{"compound": "a-Ge0.5As0.17Se0.24S0.09", "method": "r²SCAN+rVV10", "remark": "a learned potential made the glass; this method failed its lab check; its conductivities tend to be low", "Allen-Feldman thermal conductivity at 300 K [W m-1 K-1]": 0.228, "heat diffusivity at 300 K [mm²/s]": 0.149}
{"compound": "a-La0.66Zr0.34O1.67", "method": "r²SCAN+rVV10", "remark": "a learned potential made the glass; this method failed its lab check; its conductivities tend to be low", "Allen-Feldman thermal conductivity at 300 K [W m-1 K-1]": 0.773, "heat diffusivity at 300 K [mm²/s]": 0.351}
{"compound": "a-Ba0.37Zr0.32La0.31O1.475", "method": "r²SCAN+rVV10", "remark": "a learned potential made the glass; this method failed its lab check; its conductivities tend to be low", "Allen-Feldman thermal conductivity at 300 K [W m-1 K-1]": 0.619, "heat diffusivity at 300 K [mm²/s]": 0.314}
{"compound": "a-Si–C–N (31 at.% Si, 51 at.% C and 18 at.% N, ρ = 2.903 g/cm³)", "method": "r²SCAN+rVV10", "remark": "a learned potential made the glass; this method failed its lab check; its conductivities tend to be low", "Allen-Feldman thermal conductivity at 300 K [W m-1 K-1]": 1.41, "heat diffusivity at 300 K [mm²/s]": 0.671}
{"compound": "a-Al0.32Ge0.07Te0.61O1.84", "method": "r²SCAN+rVV10", "remark": "a learned potential made the glass; this method failed its lab check; its conductivities tend to be low", "Allen-Feldman thermal conductivity at 300 K [W m-1 K-1]": 0.543, "heat diffusivity at 300 K [mm²/s]": 0.265}
{"compound": "a-Ta0.8Ge0.2O2.4", "method": "r²SCAN+rVV10", "remark": "a learned potential made the glass; this method failed its lab check; its conductivities tend to be low", "Allen-Feldman thermal conductivity at 300 K [W m-1 K-1]": 0.657, "heat diffusivity at 300 K [mm²/s]": 0.304}
{"compound": "amorphous Al50Y38Zr12 oxide", "method": "r²SCAN+rVV10", "remark": "a learned potential made the glass; this method failed its lab check; its conductivities tend to be low", "Allen-Feldman thermal conductivity at 300 K [W m-1 K-1]": 1.01, "heat diffusivity at 300 K [mm²/s]": 0.426}
{"compound": "a-Hf0.84Nb0.16O2.08", "method": "r²SCAN+rVV10", "remark": "a learned potential made the glass; this method failed its lab check; its conductivities tend to be low", "Allen-Feldman thermal conductivity at 300 K [W m-1 K-1]": 0.857, "heat diffusivity at 300 K [mm²/s]": 0.339}
{"compound": "a-Si–N–O (40 at.% Si, 40 at.% N and 20 at.% O)", "method": "r²SCAN+rVV10", "remark": "a learned potential made the glass; this method failed its lab check; its conductivities tend to be low", "Allen-Feldman thermal conductivity at 300 K [W m-1 K-1]": 1.26, "heat diffusivity at 300 K [mm²/s]": 0.631}
{"compound": "amorphous HfO2–Nb2O5–La2O3–SiO2 (57.1 mol% HfO2, 23.8 mol% Nb2O5, 12.2 mol% La2O3, 6.8 mol% SiO2)", "method": "r²SCAN+rVV10", "remark": "a learned potential made the glass; this method failed its lab check; its conductivities tend to be low", "Allen-Feldman thermal conductivity at 300 K [W m-1 K-1]": 0.749, "heat diffusivity at 300 K [mm²/s]": 0.327}
{"compound": "amorphous Si83H10N7 at 2.344 g/cm³", "method": "r²SCAN+rVV10", "remark": "a learned potential made the glass; this method failed its lab check; its conductivities tend to be low", "Allen-Feldman thermal conductivity at 300 K [W m-1 K-1]": 0.694, "heat diffusivity at 300 K [mm²/s]": 0.393}
{"compound": "a-Al0.6Si0.4O1.7", "method": "r²SCAN+rVV10", "remark": "a learned potential made the glass; this method failed its lab check; its conductivities tend to be low", "Allen-Feldman thermal conductivity at 300 K [W m-1 K-1]": 1.10, "heat diffusivity at 300 K [mm²/s]": 0.522}
{"compound": "a-SiYAlMgOxNy (Si:Y:Al:Mg = 73:11:10:6, O:N = 80:20)", "method": "r²SCAN+rVV10", "remark": "a learned potential made the glass; this method failed its lab check; its conductivities tend to be low", "Allen-Feldman thermal conductivity at 300 K [W m-1 K-1]": 0.983, "heat diffusivity at 300 K [mm²/s]": 0.482}
{"compound": "a-SiAlBOxNy (Si:Al:B = 70:24:6, O:N = 32:68)", "method": "r²SCAN+rVV10", "remark": "a learned potential made the glass; this method failed its lab check; its conductivities tend to be low", "Allen-Feldman thermal conductivity at 300 K [W m-1 K-1]": 1.33, "heat diffusivity at 300 K [mm²/s]": 0.632}
{"compound": "a-In0.73Si0.14W0.13O1.765", "method": "r²SCAN+rVV10", "remark": "a learned potential made the glass; this method failed its lab check; its conductivities tend to be low", "Allen-Feldman thermal conductivity at 300 K [W m-1 K-1]": 0.663, "heat diffusivity at 300 K [mm²/s]": 0.281}
{"compound": "a-Ti0.51Al0.31Zr0.18O1.845", "method": "r²SCAN+rVV10", "remark": "a learned potential made the glass; this method failed its lab check; its conductivities tend to be low", "Allen-Feldman thermal conductivity at 300 K [W m-1 K-1]": 1.21, "heat diffusivity at 300 K [mm²/s]": 0.462}
{"compound": "a-Si–C (55 at.% Si and 45 at.% C, ρ = 2.680 g/cm³)", "method": "r²SCAN+rVV10", "remark": "a learned potential made the glass; this method failed its lab check; its conductivities tend to be low", "Allen-Feldman thermal conductivity at 300 K [W m-1 K-1]": 1.21, "heat diffusivity at 300 K [mm²/s]": 0.596}
{"compound": "a-Si-H-N-C (7 at.% H, 7 at.% N and 5 at.% C, balance Si, ρ = 2.258 g/cm³)", "method": "r²SCAN+rVV10", "remark": "a learned potential made the glass; this method failed its lab check; its conductivities tend to be low", "Allen-Feldman thermal conductivity at 300 K [W m-1 K-1]": 0.682, "heat diffusivity at 300 K [mm²/s]": 0.401}
{"compound": "amorphous Ge28Sb5Se43Te24", "method": "r²SCAN+rVV10", "remark": "a learned potential made the glass; this method failed its lab check; its conductivities tend to be low", "Allen-Feldman thermal conductivity at 300 K [W m-1 K-1]": 0.138, "heat diffusivity at 300 K [mm²/s]": 0.110}
{"compound": "amorphous Zn65W20Ga15 oxide", "method": "r²SCAN+rVV10", "remark": "a learned potential made the glass; this method failed its lab check; its conductivities tend to be low", "Allen-Feldman thermal conductivity at 300 K [W m-1 K-1]": 0.615, "heat diffusivity at 300 K [mm²/s]": 0.253}
{"compound": "a-Si0.6Bi0.25Hf0.15O1.875", "method": "r²SCAN+rVV10", "remark": "a learned potential made the glass; this method failed its lab check; its conductivities tend to be low", "Allen-Feldman thermal conductivity at 300 K [W m-1 K-1]": 0.530, "heat diffusivity at 300 K [mm²/s]": 0.282}
{"compound": "a-Al0.62P0.25Na0.13O1.62", "method": "r²SCAN+rVV10", "remark": "a learned potential made the glass; this method failed its lab check; its conductivities tend to be low", "Allen-Feldman thermal conductivity at 300 K [W m-1 K-1]": 0.950, "heat diffusivity at 300 K [mm²/s]": 0.450}
{"compound": "amorphous SiO2–B2O3–P2O5 (68.4 mol% SiO2, 19.1 mol% B2O3, 12.5 mol% P2O5)", "method": "r²SCAN+rVV10", "remark": "a learned potential made the glass; this method failed its lab check; its conductivities tend to be low", "Allen-Feldman thermal conductivity at 300 K [W m-1 K-1]": 0.767, "heat diffusivity at 300 K [mm²/s]": 0.449}
{"compound": "a-In0.16As0.07Se0.77", "method": "r²SCAN+rVV10", "remark": "a learned potential made the glass; this method failed its lab check; its conductivities tend to be low", "Allen-Feldman thermal conductivity at 300 K [W m-1 K-1]": 0.153, "heat diffusivity at 300 K [mm²/s]": 0.110}